According to r²SCAN+D3(BJ), the C1 N1 (010) surface [Pnnm] (thickness t = 10.6 Å) (remark: doubtful) has a work function of 4.3 eV.
At the DFT-PBEsol level, the (111) surface of Hf2Co6B [Fm-3m] (4.3 Å film) shows a work function of 4.8 eV.
At the r²SCAN+rVV10 level, the Co1 Cr1 (001) surface [Pmma] (thickness t = 17.2 Å) shows a work function of 4.3 eV.
According to DFT-HSE06, the (10-10) surface of Li2NbF6 [P-31m] (17.1 Å film) (remark: doubtful: a missing or small moment may come from starting with too little spin, or none) has a work function of 3.1 eV.
At the HSEsol level, a (001) film of Sc6Ag5Sn (about 7 Å thick ({110} on the underlying cubic axes)) shows a work function of 3.8 eV.
At the DFT-r2SCAN level, the Cr2 Mn1 V1 (110) surface [F-43m] (thickness t = 8.0 Å) (remark: doubtful: the run may have ended in a false, metastable or unconverged electronic or spin state) shows a work function of 4.7 eV.
According to DFT-r2SCAN, the (001) surface of HfCo4Ge6 [I-42m] (12.8 Å film) has a work function of 5.1 eV.
According to DFT (LDA), the Co2 Y3 (10-10) surface [P-3m1] (thickness t = 11.9 Å) has a work function of 3.5 eV.